DFT results

## manganese-doped Hf0.5Zr0.5O2, antipolar orthorhombic phase (Pbca), 6.25% of cation sites doped, 3.12% of oxygen sites vacant as compensation, zero pressure, one Hf15Zr15Mn2O62 SQS
DFT (PBEsol) results
remark: not checked against measurements
E − E_Pca2_1: -11.9 meV per formula unit

## S vacancy in the near-interface region of amorphous HfO2 on a single WS2 layer, 1.5 Å into the monolayer WS2 from interface 1, total charge +1, reaction: H in the S vacancy → the vacancy + H on a nearby anion
HSE06+D3(BJ) results
remark: one path at one site in one model; not checked against measurements
forward reaction barrier: 1.72 eV
activation energy for the reverse reaction, E_a,r: 2.93 eV
ΔE = E_final − E_initial: -1.20 eV

## rhombohedral (R3m) InGaZnO4 in which 6.25% of the In is replaced by Si ([Si] = 7.7×10²⁰ cm⁻³), Ga and Zn on separate crystal planes, periodically arranged neutral dopants, cell fixed to the undoped r2SCAN one, spin-orbit interaction omitted
LAK on r2SCAN geometries results
remark: not checked against measurements
E_F − E_C (rigid-band approximation, undoped host at the same electron concentration): 0.971 eV
Fermi-level density of states N(E_F) for the same number of electrons in rigid host bands: 1.5e+21 per eV per cm³

## organosilicate glass (SiCOH) with CH3/Si = 1 (Si22C22O33H66 model), one N2 molecule, single-cell bottleneck, center-to-nearest-atom distance 1.95 Å in the pristine glass, closest approach 2.54 Å between N and H
rev-vdW-DF2 on r2SCAN+rVV10 geometries results
remark: not checked against measurements; the glass is a bond-switching model; the top is approximate, as no saddle converged
activation energy for permeation, from the gas phase to the top of the easiest path through the glass: 0.15 eV
percolation barrier for diffusion through the glass, measured from the deepest site: 0.33 eV